At the r2SCAN meta-GGA level, y-Y2Si2O7 shows an energy above hull of 6 meV/atom, a cohesive energy of 6.91 eV/atom and a density of 4.06 g/cm³. Measurements on Y2Si2O7 (keiviite, monoclinic, thortveitite group, C2/m) find a density of 4.05 g/cm³. According to r2SCAN meta-GGA, the (100) surface of Ni3In (Pm-3m) (ending in NiIn over 2 Ni) has a work function of 4.21 eV. At the r2SCAN with HSE06 band edges level, Eu incorporated on the Mg sublattice (Eu_Mg) in MgSeO3 (No. 62) (remark: further charges may be stable) shows a zero phonon line (electron capture at charge +1) of 3.23 eV, a relaxation energy (electron capture at charge +1) of 0.67 eV, a mean phonon energy (electron capture at charge +1) of 68 meV, a lower bound on the Huang Rhys factor (electron capture at charge +1) of 9.8, a classical barrier to nonradiative capture (electron capture at charge +1) of 2.45 eV and an emission peak if radiative (electron capture at charge +1) of 2.56 eV. According to r2SCAN meta-GGA, the Mg2WO5(001) surface (No. 63) (top layer Mg, then O) has an outer atoms move out from slab middle (Mg) of -0.95 Å. According to r2SCAN+rVV10 with HSE06 band edges, N incorporated on the As sublattice (N_As) in GeSi2As3 (No. 12) (most favourable growth environment for this defect, position 4i, (x, y, z) = (0.33, 0, 0.33)) has a formation energy with Fermi level at valence band top (charge 0) of 1.80 eV. At the r2SCAN with HSE06 band edges level, Li on Ca's site in anhydrite (CaSO4) (Cmcm) (in the growth that favours it most) (remark: further charges may be stable) shows a formation energy with Fermi level at valence band top (charge 0) of 1.49 eV and a formation energy with Fermi level at valence band top (charge -1) of 3.28 eV. According to r2SCAN+U+rVV10, the RbNiBr3(11-20) surface (No. 194) (top layer Br, then RbNiBr, from the bulk band edges) has an electron affinity of 4.09 eV. At the r2SCAN meta-GGA level, the Sc3AsTe(100) surface (No. 11) (top layer Sc, then Te) shows a work function of 2.69 eV. According to r2SCAN meta-GGA, the neutral Zn vacancy (V_Zn) in inverse spinel Zn2SnO4 (No. 74) (Zn-rich chemical potential, lattice site 4c, frac. coords. [0.25, 0.25, 0.25]) has a unrelaxed formation energy of 6.91 eV. At the r2SCAN meta-GGA level, the SrZrF6(110) surface (No. 67) (top layer F, then F and F) shows an outer atoms move out from slab middle (F) of 0.04 Å. According to HSE06 hybrid DFT, the complex formed by B incorporated on the Si sublattice and an O interstitial (B_Si–O_i) in beta-Si3N4 (remark: B_Si–O_i(+1) can rearrange into a lower defect; B_Si–O_i can rearrange into a lower defect) has a binding energy (positive if they attract) (B_Si(0) + O_i(+1) → B_Si–O_i(+1)) of 1.43 eV. According to HSE06 hybrid DFT, F incorporated on the O sublattice (F_O) in CdSO4·H2O (No. 14) (crystallographic site 4e, x/a = 0.28, y/b = 0.1, z/c = 0.23) has a transition level above valence band (+1/-1) of 4.01 eV and a transition level below conduction band (+1/-1) of 1.61 eV. According to r2SCAN meta-GGA, the zircon-type GdVO4(101) surface (top layer Gd, then 2 O, from the bulk band edges) has an ionization potential of 5.95 eV. At the HSE06 hybrid DFT level, a Te interstitial (Te_i) in BaMgTe2 (No. 62) (remark: further charges may be stable) shows a transition level above valence band (0/-2) of 1.65 eV and a transition level below conduction band (0/-2) of 0.30 eV. According to r2SCAN with HSE06 band edges, Gd incorporated on the Sr sublattice (Gd_Sr) in SrSnSi3O9 (No. 188) has a unpaired electrons outside 4f shells (charge +1) of 0.00, a unpaired electrons outside 4f shells (charge 0) of 1 and a unpaired electrons outside 4f shells (charge -1) of 0.00. According to r2SCAN with HSE06 band edges, the B vacancy (V_B) in BiB2O4F (No. 145) (3a (0.02, 0.4, 0.45), allowed μi giving the lowest defect ΔHf) (remark: further charges may be stable) has a formation energy with Fermi level in mid gap of 2.07 eV. According to r2SCAN meta-GGA, the (111) surface of Hf3ZrGa2 (Fmm2) (ending in Hf over Ga and Zr) has a work function of 3.69 eV. At the r2SCAN meta-GGA level, the Pb4Zr3TiO12(010) surface (No. 8) (top layer a half layer of Pb2Zr2O2, then O) shows a surface energy of 1.20 J/m². According to r2SCAN meta-GGA, the (0001) surface of Ag3F4 (P63/m) (ending in Ag3F4 over Ag3F4) has a tensile surface stress averaged over directions of 1.2 N/m. According to r2SCAN+rVV10 with HSE06 band edges, Eu on La's site in LaSbS2Br2 (P21/c) (site 4e at 0.38 0.62 0.26) has an emission width at 300 K (electron capture at charge 0) of 0.27 eV. At the r2SCAN+rVV10 level, the K3SbSe3(210) surface (No. 198) (top layer Sb, then K and Se) shows a theoretical gap at face of 1.23 eV. At the r2SCAN+rVV10 level, the LaAs2(102) surface (No. 14) (top layer LaAs2, then LaAs2, from the bulk band edges) shows an electron affinity of 3.32 eV. According to r2SCAN meta-GGA, the Sc5Ir4Si10(100) surface (No. 127) (top layer a half layer of ScSi2, then Ir) has a work function of 4.20 eV. According to r2SCAN meta-GGA, the hexagonal Dy2O3(01-11) surface (top layer O, then Dy) has an outer atoms move out from slab middle (O) of 0.00 Å.